| compound | system | theory | m(Mg) within the atomic spheres at t = 5.45 fs [μB] | m(Mg) within the atomic spheres at t = 11.26 fs [μB] | m(Mg) within the atomic spheres at t = 16.7 fs [μB] | m(Mg) within the atomic spheres at t = 24.54 fs [μB] | m(Mg) within the atomic spheres at t = 34.73 fs [μB] | m(Mg) within the atomic spheres at t = 45.5 fs [μB] |
|---|---|---|---|---|---|---|---|---|
| pristine MgO(100) | recoil ejection of Mg from the surface, one trajectory with 12.64 eV imparted along the outward normal to Mg lying 0.04 Å below the uppermost atom and held to the surface by 5 Mg-O bonds, 1.41 nm² surface cell at 0 K | r2SCAN molecular dynamics | 0.00 | 0.00 | 0.00 | 0.00 | 0.18 | 0.20 |